According to r2SCAN+rVV10, a surface Ir atom (bonded to 9 Ir, and to C of the adsorbate; 0.2 Å above the adsorbate-free surface's top heavy atom; one of 2 alike) beside intact adsorbed aniline on clean Ir(111) (adsorbed at a surface density of 0.98 × 10¹⁴ per cm²) has a shortest Ir–Ir bond length of 2.70 Å, a largest bond length d(Ir–Ir) of 2.80 Å and a distance from surface Ir to the bonded C atom of the adsorbate of 2.19 Å.